Calculated properties

## orthorhombic Ni5 Sn1 (space group #65), (100) surface plane, film thickness 3.7 Å
HSE06 results
calculated bandgap energy: 0.00 eV